DFT results

Calculations on AgFeI₄ (I4̄) with r2SCANh (remark: not the ground state; doubtful) yield a calculated largest eigenvalue gap in the neighborhood of the Fermi level of 1.436 eV and a calculated electronic gap between occupied and empty levels of 1.436 eV.
With TPSS, we obtain for CsKScInO₄ (P1̄) (remark: doubtful: it includes the strain energy of another functional's geometry) an enthalpy of mixing ΔH_mix from the P2/m end members K₂ScInO₄ and Cs₂ScInO₄ of 19.17 meV/atom.
Calculations on a sheet of SiS (Cmc21) (4 layers) with HISS (remark: doubtful: the cells may differ in a second way, such as a distortion that only some of them made, so their differences needn't come from the stated change) yield a calculated band-gap energy of 1.17 eV.
Calculations on the neutral V_Zn defect in ZnAl₂SeTe₃ (P1) (35-atom cell, chemical potentials of the pure elements) with r²SCAN yield a defect formation energy of 2.60 eV.
Calculations on Ca₂Pt₃InGa₄ (C222) with vdW-DF3-opt2 yield an average DOS within approximately ±0.4 eV of the Fermi level of 0.453 states/eV per atom.
Calculations on a (111)-oriented film of EuPd₃ (t ≈ 7 Å, outermost Eu atoms replaced with Y) with r²SCAN yield an average DOS within approximately ±0.2 eV of the Fermi level of 0.535 states/eV per atom, a spin polarization near EF of 35.13 % and a largest local spin magnetic moment μ_spin of 6.477 μ_B.
With SOGGA, we obtain for vanadium replacing titanium (site 2 of 2) in TiTaC₂ (P2/m) (site fraction 1/6) (remark: doubtful: it includes the strain energy of another functional's geometry) a substitution energy E_sub of 1.20 eV.
With mBEEF, we obtain for the Ti_Zr defect (17-fold site) in Zr₅CSb₃ (P6₃/mcm) (site fraction 1/20) an average DOS within approximately ±0.4 eV of the Fermi level of 0.533 states/eV per atom.